Sr3Pd3Ga2Sn in No. 38 | PET-OMAD-S (machine-learned potential) | shear sound speed (polycrystalline) 1.844 km s⁻¹ | ΘD (elastic) 219.2 K
Cs3RbSe12 in P1 | PET-OMat-S (machine-learned potential) | shear sound speed (polycrystalline) 0.924 km s⁻¹ | ΘD (elastic) 91.47 K
PdCuAgAu5 in No. 15 | EAM (force field) | shear sound speed (polycrystalline) 1.469 km s⁻¹ | ΘD (elastic) 196.3 K
SrEuAg2Cu2Ge4 in C222 | MACE-MPA-0 (machine-learned potential) | shear sound speed (polycrystalline) 2.007 km s⁻¹ | ΘD (elastic) 244.7 K
ordered ZrTe0.5Se0.5 in No. 26 | HSE06 | shear sound speed (polycrystalline) 2.703 km s⁻¹ | ΘD (elastic) 317.6 K
CoCu5Pd3 in No. 44 | EAM (force field) | shear sound speed (polycrystalline) 1.916 km s⁻¹ | ΘD (elastic) 274.5 K
SrPdIn3Ga in No. 8 | PET-OMat-S (machine-learned potential) | shear sound speed (polycrystalline) 1.793 km s⁻¹ | ΘD (elastic) 206.1 K
NaLi2CrO4 in I-42m | PBEsol | shear sound speed (polycrystalline) 2.949 km s⁻¹ | ΘD (elastic) 439.8 K